Crystal; System; Functional; Remark; log₁₀(r(TiSi₂(001))/r(HfO₂)), T = 250 °C
bare C54-TiSi₂(001) surface relative to amorphous HfO₂ (OH density 6.7 nm⁻²); "initial uptake of tetrakis(dimethylamido)hafnium after the inhibitor butanal (100 Pa; a layer with a one-molecule gap in each cell wherever it stays), gas-phase precursor at a pressure of 10 Pa"; transition-state theory on optB88-vdW//r2SCAN+rVV10 (no better than guessing on published processes); "r2SCAN+rVV10 missed its lab check on sticking probabilities; first steps on ideal surfaces, not a film's selectivity; one patch of a glass that a learned potential made; the slab has a lower form; this approach missed its lab check on selectivity; uptake on HfO2 is rough; uptake on TiSi2(001) is rough"; -11.1